Computed values

Within revPBE, a sheet of PtTe2 is found to have a lowest q = 0 optical phonon frequency ν_opt (minus sign if imaginary) of 123.4 cm-1.

MgGeZnO₃ in P3m1 was studied in HSE06, where its computed smallest direct gap equals 1.615 eV.

A two-dimensional crystal of GeSe was studied in PBE, where its EA equals 3.68 eV.

Within PBE, Au₂ClBr in P4/mmm is found to have a ΔE_f of 0.36 eV/atom.

Hf2Zr3N5 in R-3m (+1% uniaxial strain along [010], other dimensions held) was studied in r2SCAN, where its density of electronic states g(E) within roughly 0.2 eV on either side of the Fermi level equals 0.314 states/eV per atom, its strain energy per atom equals 1.755 meV per atom and its σ_uniaxial (tensile > 0) equals 4.732 GPa.

BaSrZr₂O₆ in P4/mmm was studied in PBEsol0, where its computed VBM–CBM gap equals 5.42 eV.

Within MACE-MPA-0 (machine-learned potential), VW2 in Fmmm (+0.8% biaxial strain in the (001) plane) is found to have a strain energy per atom of 2.987 meV per atom and a mean in-plane stress σ_∥ (positive = tensile) of 3.832 GPa.

SnSiO₄ in Pc (+3% uniaxial strain along [010], other dimensions held) was studied in PBEsol, where its average distance from each atom to its closest neighbor equals 1.686 Å, its shortest Sn nearest-neighbour distance equals 1.940 Å and its longest Sn–neighbour distance in the first coordination sphere equals 1.946 Å.